| Compound | Symmetry | Theory | Electron density-of-states effective mass [m₀] | Hole density-of-states effective mass [m₀] |
|---|---|---|---|---|
| Cu2SrGeSe4 | Ama2 | r²SCAN, without spin-orbit coupling, at 300 K | 0.97 | 1.80 |